First-principles data

formula	symmetry	case	functional	result
GaIn₂BP₃Sb	Amm2	-	DFT-r2SCAN	calculated band-gap energy 0.5 eV
AlIn₂	P4/mmm	-	DFT-r2SCAN	mean atomic volume 24 A^3/atom
Ni₂B	I4/mcm	under biaxial strain of -2% in the (001) plane	DFT-r2SCAN	lowest optical phonon frequency at Γ (imaginary shown as negative) 145.4 cm^-1
AlTi₄C₂S	P6̄m2	-	DFT-HSE06	enthalpy of formation -1.1 eV per atom